{"formula": "Sr2Hf2SiCl5", "sg": "Immm, No. 71", "case": "(010) plane strained biaxially by +0.5%", "xc": "GGA-PBEsol", "E_strain [meV atom⁻¹]": 0.106, "mean in-plane stress (negative in compression) [GPa]": 0.414}